Computed values

NPSi (Pm, monoclinic) by HSEsol → average volume per atom 13.9 Å³/atom
LiMn2O6Sb (P312, trigonal) by r²SCAN → average volume per atom 10.8 Å³/atom
Cl7Cu4Sc (F-43m, cubic), NM calculation by r2SCAN+U → average volume per atom 23.7 Å³/atom
Rh3Si5Y6 (Cm, monoclinic) by r²SCAN → average volume per atom 20.4 Å³/atom
As3Cs2KZn3 (P6_3/mcm, hexagonal) by r²SCAN → average volume per atom 29.5 Å³/atom
Be2O5Zn3 (Cmc2_1, orthorhombic) by GGA-PBE → average volume per atom 9.8 Å³/atom
HfCu (Pm-3m) by GGA-PBE → average volume per atom 17.1 Å³/atom
C2NTi3 (P-3m1, trigonal) by r²SCAN → average volume per atom 9.9 Å³/atom
inverse spinel cobalt ferrite (Imma, orthorhombic) by HSE → average volume per atom 10.5 Å³/atom
CdCu4Zr (F-43m, cubic) by r²SCAN → average volume per atom 14.3 Å³/atom
Na2SiZn (Cmcm, orthorhombic) by r²SCAN → average volume per atom 22.6 Å³/atom
MnO4Sb (I4_1md, tetragonal) by r2SCAN+U → average volume per atom 11.0 Å³/atom